Simulation summary

Within DFT-r2SCAN, Sr₂PbSn in Amm2, #38 is found to have a volume of 35.7 Å³ per atom.

Within DFT-r2SCAN, CoZn2 in Fm-3m (no spin) is found to have a density of 7.30 g/cm³, a cohesive energy of 2.16 eV/atom and a states at Fermi level of 0.548 per eV per atom.